Q: What does r2SCAN give for a neutral titanium vacancy (V_Ti) (site 1 of 2) in Ti₄GaC₂S (P-6m2) (32-atom simulation cell)?
A: The density of states within about 0.4 eV of the Fermi energy is 0.360 states/eV per atom.

Q: What does HSE03 give for the (0001) surface plane of Ta-W-Mo compound TaW₂Mo₂ (R-3m) (slab thickness = 9.1 Å)?
A: The computed band gap is 0.00 eV.

Q: What does MACE-MPA-0 (machine-learned potential) give for Ni substituting for Co in NbIrCo2 (P4/mmm) (1 in 16)?
A: The ΔE_sub is -0.22 eV.

Q: What does PBEsol give for the magnesium ruthenium silicide MgRuSi₄ (Fmmm) (remark: doubtful: it relaxed to a cell whose proportions differ from the given one's by over 8%)?
A: The density of states within about 0.4 eV of the Fermi energy is 0.159 states/eV per atom.

Task: estimate the HISS result for a selenium substitutional on phosphorus (Se_P) in KMoPO₅Cl (P4/nmm) (site fraction 1/4) (remark: doubtful: the result may have an error that comes from the set-up or the analysis).
Answer: largest atomic spin magnetic moment 0.504 μB

Q: What does r2SCAN+rVV10 give for the (100) surface plane of calcium zinc oxide Ca₄ZnO₅ (I4) (slab thickness = 11.0 Å)?
A: The ionization potential is 4.22 eV.

Task: estimate the HSE06 result for the (001) surface plane of Au-Cu-In compound Au₆Cu₅In (P2/m) (slab thickness = 13.3 Å).
Answer: computed band gap 0.00 eV

Task: estimate the LDA result for ordered InSe₀.₇₅S₀.₂₅ (Pm).
Answer: average electron effective mass 0.08 m0